DFT results

With r2SCAN, we obtain for ThWO4(TeO3) (P21/c) a hole mass (at 5° from the normal to the ab plane) of 0.83 m_e, a hole mass (at 5° from a) of 1.9 m_e and a hole mass (along b) of 3.0 m_e.
With r²SCAN+rVV10, we obtain for Ac2LaRb3S6 (C2/m) a hole mass (along b) of 2.4 m_e, a hole mass (at 30° from [101]) of 2.7 m_e and a hole mass (at 11° from [10−1]) of 5.1 m_e.